Simulation summary

reaction Ir(cod)(Cp)* → Ir(cod)* + (Cp)* on Ir(211), cod: 1,5-cyclooctadiene
functional: harmonic transition-state theory on r2SCAN+rVV10//rev-vdW-DF2
remark: the same calculation in rev-vdW-DF2 missed its lab check on barriers; an adsorbate's ring lies on the surface, and has nearly left its metal; the path may rise further; only an estimate, as no saddle converged
log10 of the forward rate constant in s⁻¹ (200 °C): -2.6
log10 of the forward rate constant in s⁻¹ (300 °C): 0.0
log10 of the forward rate constant in s⁻¹ (400 °C): 1.9

CH2NCH* dissociation to CH2* + HCN* on Ni2Al3(10-11)-Al
functional: harmonic transition-state theory on r2SCAN+rVV10//rev-vdW-DF2
remark: the same calculation in rev-vdW-DF2 missed its lab check on barriers
log10 of the forward rate constant in s⁻¹ (200 °C): 3.6
log10 of the forward rate constant in s⁻¹ (300 °C): 5.3
log10 of the forward rate constant in s⁻¹ (400 °C): 6.5
log10 of the backward rate constant in s⁻¹ (300 °C, per site at unit coverages): -3.7

reaction Al(CH3CH(CH2)CH3)2(Me-amd)* → Al(CH3CH(CH2)CH3)(Me-amd)* + CH3CH(CH2)CH3* on Al/Cu-terminated η2-CuAl(001) (axes b < c < a), Me-amd: N,N'-dimethylacetamidinate
functional: harmonic transition-state theory on rev-vdW-DF2
remark: this method missed its lab check on barriers
log10 of the forward rate constant in s⁻¹ (200 °C): 9.5
log10 of the forward rate constant in s⁻¹ (300 °C): 10.4
log10 of the forward rate constant in s⁻¹ (400 °C): 11.0
log10 of the backward rate constant in s⁻¹ (300 °C, per site at unit coverages): 0.8
log10 of the reaction probability per collision from the gas (300 °C): 0.0

reaction Ir(C2H4)2(Cp)* → Ir(cyclo[CCHCHCHCH])(C2H4)2* + H* on Si-terminated IrSi(011) (axes b < a < c)
functional: harmonic transition-state theory on optB88-vdW//rev-vdW-DF2
remark: the same calculation in rev-vdW-DF2 missed its lab check on barriers; the barrier may be far too high, as the path may not begin at the reactant's lowest pose
log10 of the forward rate constant in s⁻¹ (200 °C): 2.8
log10 of the forward rate constant in s⁻¹ (300 °C): 4.7
log10 of the forward rate constant in s⁻¹ (400 °C): 6.1
log10 of the reaction probability per collision from the gas (300 °C): -0.8

reaction Ru(Me-amd)2(CO)2* → Ru(Me-amd)(CO)2* + Me-amd* on Ru(10-15) precovered with 10.6 B per nm², 1.69 nm² cell, Me-amd: N,N'-dimethylacetamidinate
functional: harmonic transition-state theory on r2SCAN+rVV10//rev-vdW-DF2
remark: the same calculation in rev-vdW-DF2 missed its lab check on clean surfaces' barriers; the surface itself rearranges; a bond is so stretched that an adsorbate may be little more than its pieces; the search may have missed a lower arrangement of the layer; only an estimate, as no saddle converged; may be too fast, as any rise to the separated fragments isn't counted
log10 of the forward rate constant in s⁻¹ (200 °C): 9.6
log10 of the forward rate constant in s⁻¹ (300 °C): 10.1
log10 of the forward rate constant in s⁻¹ (400 °C): 10.4

elementary step CNH2* → NH2* + C* on CoSi2(110) with mixed Co/Si termination
functional: harmonic transition-state theory on RPBE//rev-vdW-DF2
log10 of the forward rate constant in s⁻¹ (200 °C): -3.7
log10 of the forward rate constant in s⁻¹ (300 °C): -0.9
log10 of the forward rate constant in s⁻¹ (400 °C): 1.1
log10 of the backward rate constant in s⁻¹ (300 °C, per site at unit coverages): -2.5

*H2O → *OH + *H on CH2CHCH2*-precovered Rh(211), 2.8 CH2CHCH2* nm⁻², A = 1.07 nm²
functional: harmonic transition-state theory on r2SCAN+rVV10//rev-vdW-DF2
remark: the same calculation in rev-vdW-DF2 missed its lab check on clean surfaces' barriers; the slab's lower magnetic state isn't used
log10 of the forward rate constant in s⁻¹ (200 °C): 6.0
log10 of the forward rate constant in s⁻¹ (300 °C): 7.1
log10 of the forward rate constant in s⁻¹ (400 °C): 7.9
log10 of the backward rate constant in s⁻¹ (300 °C, per site at unit coverages): 4.4

*Ru(CH3)Cl3 + *H → *RuCl3 + *CH4 on the mixed Al/Ru-terminated RuAl(110) surface
functional: harmonic transition-state theory on rev-vdW-DF2
remark: this method missed its lab check on barriers; the saddle is only one stage's, and another may be higher; DFT didn't follow the whole path
log10 of the forward rate constant in s⁻¹ (200 °C, per site at unit coverages): 3.3
log10 of the forward rate constant in s⁻¹ (300 °C, per site at unit coverages): 5.1
log10 of the forward rate constant in s⁻¹ (400 °C, per site at unit coverages): 6.4
log10 of the backward rate constant in s⁻¹ (300 °C, per site at unit coverages): 8.6